Calculated properties

Nb3CrAl2B2 (space group P3m1, trigonal) was studied in r²SCAN, where its DOS near E_F (about ±0.2 eV) equals 0.466 states/eV per atom.
Within GGA-PBEsol, BaSrTiRuO6 (space group F-43m, cubic) is found to have a DOS near E_F (about ±0.2 eV) of 0.284 states/eV per atom, a spin polarisation near the Fermi level of -47.60 % and a maximum site-projected spin moment of 1.128 Bohr magnetons.
Within HSE, Co2RuPd (space group P21/m, monoclinic) is found to have a DOS near E_F (about ±0.2 eV) of 0.416 states/eV per atom, a spin polarisation near the Fermi level of -27.58 % and a maximum site-projected spin moment of 2.253 Bohr magnetons.
Within WC, platinum is found to have a DOS near E_F (about ±0.2 eV) of 1.833 states/eV per atom and an average electron speed at the Fermi level of 4.247 10⁵ m/s.
NbCrPt6 (space group P4/mmm, tetragonal) was studied in r²SCAN, where its DOS near E_F (about ±0.2 eV) equals 0.680 states/eV per atom, its spin polarisation near the Fermi level equals 44.64 % and its maximum site-projected spin moment equals 3.557 Bohr magnetons.
Within GGA-PBEsol, Ba3Ga4Ge2 (space group C2/m, monoclinic) is found to have a DOS near E_F (about ±0.2 eV) of 0.456 states/eV per atom.
Within r²SCAN-L, Fe3B2 (space group P4/mbm) (at 6 GPa) is found to have a DOS near E_F (about ±0.2 eV) of 0.693 states/eV per atom, a spin polarisation near the Fermi level of -20.83 % and a maximum site-projected spin moment of 2.148 Bohr magnetons.
Within rMS-RPBEl, Ta2Mn (space group I4/mmm) is found to have a DOS near E_F (about ±0.2 eV) of 0.368 states/eV per atom and an average electron speed at the Fermi level of 6.497 10⁵ m/s.